Computed values

According to HSE06 on r2SCAN geometries, InP (F-43m) with S on 3.12% of the P sites (6.1×10²⁰ cm⁻³) (periodic array of neutral dopants, at the undoped r2SCAN+rVV10 lattice, no spin-orbit coupling) (remark: this method missed its lab check; the sampled k-points may miss some valleys) has a blue shift of the absorption edge of the undoped host at the same electron concentration in jellium of 1.061 eV, an optical mass m_opt with the donors replaced by host atoms and jellium at the same free-electron count of 0.266 mₑ and an unscreened Drude plasma energy with the dopants replaced by jellium at the same free-electron density of 1.78 eV.
According to TASK on r2SCAN geometries, bulk ZnO (P63mc) in which antimony occupies 2.78% of the zinc positions (impurity density 1.2×10²¹ cm⁻³) (periodically repeated neutral impurity with 3m point symmetry, at the pure host's r2SCAN lattice constants, SOC not included) (remark: the same calculation in HSE06 missed its lab check; another form is close in energy, and other methods may prefer it) has a band-filling shift of the absorption edge for as many electrons in the rigid bands of the dopant-free host of 1.281 eV, an optical effective mass for the same electron doping modeled by a rigid Fermi-level shift in the undoped host of 0.460 mₑ and an unscreened Drude plasma frequency of the pure host with equivalent rigid-band electron doping of 1.88 eV.
According to DFT-r2SCAN, bulk GaN (P63mc) in which silicon occupies 2.78% of the gallium positions (impurity density 1.2×10²¹ cm⁻³) (periodic neutral impurities, r2SCAN lattice of the undoped host, spin-orbit coupling neglected) (remark: the same calculation in HSE06 missed its lab check) has a band-filling shift of the absorption edge for as many electrons in the rigid bands of the dopant-free host of 1.526 eV, an optical effective mass for the same electron doping modeled by a rigid Fermi-level shift in the undoped host of 0.463 mₑ and an unscreened Drude plasma frequency of the pure host with equivalent rigid-band electron doping of 1.91 eV.
According to LAK on r2SCAN geometries, InAs (F-43m) with Sn on 3.12% of the In sites (5.6×10²⁰ cm⁻³) (periodic array of neutral dopants, at the undoped r2SCAN+rVV10 lattice, no spin-orbit coupling) (remark: the same calculation in HSE06 missed its lab check; the sampled k-points may miss some valleys) has a blue shift of the absorption edge of the undoped host at the same electron concentration in jellium of 1.282 eV, an optical mass m_opt with the donors replaced by host atoms and jellium at the same free-electron count of 0.251 mₑ and an unscreened Drude plasma energy with the dopants replaced by jellium at the same free-electron density of 1.75 eV.
At the LAK on r2SCAN geometries level, ZnO (P63mc) with Si on 2.08% of the Zn sites (8.8×10²⁰ cm⁻³) (periodic array of neutral dopants, at the undoped r2SCAN lattice, no spin-orbit coupling) (remark: the same calculation in HSE06 missed its lab check) shows a band-filling shift of the absorption edge for as many electrons in the rigid bands of the dopant-free host of 1.615 eV, an optical effective mass for the same electron doping modeled by a rigid Fermi-level shift in the undoped host of 0.520 mₑ and an unscreened Drude plasma frequency of the pure host with equivalent rigid-band electron doping of 2.16 eV.
At the TASK on r2SCAN geometries level, germanium (space group Fd-3m) substitutionally doped with bismuth to 3.4×10²⁰ atoms/cm³ (0.781 atomic percent) (neutral dopants in a periodic supercell, undoped r2SCAN lattice parameters, without SOC, CBM taken at L) (remark: the same calculation in HSE06 missed its lab check) shows a band-filling shift of the absorption edge for as many electrons in the rigid bands of the dopant-free host of 0.375 eV, an optical effective mass for the same electron doping modeled by a rigid Fermi-level shift in the undoped host of 0.150 mₑ and an unscreened Drude plasma frequency of the pure host with equivalent rigid-band electron doping of 1.77 eV.
According to DFT-r2SCAN, germanium-doped InAs (F-43m) with a dopant concentration of 6.6×10²⁰ atoms/cm³ (3.7% of the arsenic replaced) (neutral dopant repeated periodically, cell clamped at the dopant-free r2SCAN+rVV10 lattice, SO coupling ignored) (remark: the same calculation in HSE06 missed its lab check) has a Burstein–Moss shift of the undoped host at the same hole concentration in the rigid-band approximation of 0.431 eV, a rigid-band optical mass of the undoped host at the same hole density of 0.478 mₑ and a rigid-band unscreened plasma energy of the pristine host at equal hole density of 1.38 eV.
At the TASK on r2SCAN geometries level, germanium (space group Fd-3m) substitutionally doped with tellurium to 8.1×10²⁰ atoms/cm³ (1.85 atomic percent) (neutral dopants in a periodic supercell, undoped r2SCAN lattice parameters, without SOC, CBM taken at L) (remark: the same calculation in HSE06 missed its lab check) shows a band-filling shift of the absorption edge for as many electrons in the rigid bands of the dopant-free host of 0.739 eV, an optical effective mass for the same electron doping modeled by a rigid Fermi-level shift in the undoped host of 0.203 mₑ and an unscreened Drude plasma frequency of the pure host with equivalent rigid-band electron doping of 3.32 eV.
According to LAK on r2SCAN geometries, bulk GaN (P63mc) in which sulfur occupies 2.78% of the nitrogen positions (impurity density 1.2×10²¹ cm⁻³) (periodic neutral impurities, r2SCAN lattice of the undoped host, spin-orbit coupling neglected) (remark: the same calculation in HSE06 missed its lab check) has a band-filling shift of the absorption edge for as many electrons in the rigid bands of the dopant-free host of 1.488 eV, an optical effective mass for the same electron doping modeled by a rigid Fermi-level shift in the undoped host of 0.460 mₑ and an unscreened Drude plasma frequency of the pure host with equivalent rigid-band electron doping of 1.91 eV.
At the DFT-r2SCAN level, InGaZnO4 (R3m) with Sn on 4% of the In sites (4.9×10²⁰ cm⁻³) (crystal with Ga and Zn in separate layers, periodic array of neutral dopants, at the undoped r2SCAN lattice, no spin-orbit coupling) (remark: the same calculation in HSE06 missed its lab check) shows a band-filling shift of the absorption edge for as many electrons in the rigid bands of the dopant-free host of 0.794 eV, an optical effective mass for the same electron doping modeled by a rigid Fermi-level shift in the undoped host of 0.354 mₑ and an unscreened Drude plasma frequency of the pure host with equivalent rigid-band electron doping of 1.38 eV.
According to TASK on r2SCAN geometries, R3m InGaZnO4 with 11.1% of the Ga atoms replaced by Ta (1.4×10²¹ cm⁻³) (Ga/Zn layer-ordered crystal, periodic neutral dopants, pristine r2SCAN cell, no SOC) (remark: the same calculation in HSE06 missed its lab check) has a band-filling shift of the absorption edge for as many electrons in the rigid bands of the dopant-free host of 1.798 eV, an optical effective mass for the same electron doping modeled by a rigid Fermi-level shift in the undoped host of 0.639 mₑ and an unscreened Drude plasma frequency of the pure host with equivalent rigid-band electron doping of 2.43 eV.
According to LAK on r2SCAN geometries, germanium (space group Fd-3m) substitutionally doped with antimony to 8.1×10²⁰ atoms/cm³ (1.85 atomic percent) (neutral dopants in a periodic supercell, undoped r2SCAN lattice parameters, without SOC, CBM taken at L) (remark: the same calculation in HSE06 missed its lab check) has a band-filling shift of the absorption edge for as many electrons in the rigid bands of the dopant-free host of 0.397 eV, an optical effective mass for the same electron doping modeled by a rigid Fermi-level shift in the undoped host of 0.188 mₑ and an unscreened Drude plasma frequency of the pure host with equivalent rigid-band electron doping of 2.44 eV.